First-principles data

Within r²SCAN+rVV10, N on Sb's site in GaAlSb2 (space group P-4m2) (an ordered alloy) is found to have a Bader charge of the N atom in charge state 0 of -2.01 e, a Bader charge of the N atom in charge state -1 of -2.03 e and a Bader charge of the N atom in charge state -2 of -2.11 e.